DFT results

formula & system & theory & remark & d$_{av}$(Ga–N_ring) [Å] & ⟨r(Ga–OH2)⟩ [Å] & count of donated hydrogen bonds to outer-sphere water & number of H-bonds accepted by the solute from the outer waters \\
\hline
[Ga(C$_{2}$H$_{3}$N$_{3}$)(H$_{2}$O)$_{5}$]³⁺ in aqueous solution & octahedral, singlet, ligand bound by 1 ring N, protonated at ring N; ligand, in any protonation state: 1,2,3-triazole & B3LYP-D4/C-PCM with 12 explicit outer waters & - & 2.046 & 2.007 & 10 & 0.00 \\
[Ga(C$_{5}$H$_{5}$N)(H$_{2}$O)$_{5}$]³⁺ in aqueous solution & octahedral, singlet, ligand bound by 1 ring N; ligand, in any protonation state: pyridine & B3LYP-D4/C-PCM with 12 explicit outer waters & - & 2.065 & 2.004 & 10 & 1 \\
aqueous [Ga(C2H3N3)2(H2O)4]³⁺ & octahedral, singlet, ligand bound by 2 ring N, protonated at ring N ×2; ligand, in any protonation state: 1,2,4-triazole & B3LYP-D4/C-PCM with 12 explicit outer waters & a structure keeps a stray imaginary mode & 2.047 & 2.009 & 7 & 2 \\